Task: estimate the r2SCAN ΔSCF on r2SCAN+rVV10 geometries result for a surface Al atom (bonded to 3 O, and to Cl of the adsorbate; 0.6 Å above the adsorbate-free surface's top heavy atom) beside reacted HCl (split into Cl (on Al) and H (on O)) on bare α-Al2O3(0001) (coverage 0.73 per nm²) (remark: its lab check passed, but had no case like this; its calibration, in a metal, may not carry over; other products may be lower).
Answer: Al 2p3/2 binding energy (referenced to the vacuum level of the adsorbate-free surface, calibrated to one measured line) 78.70 eV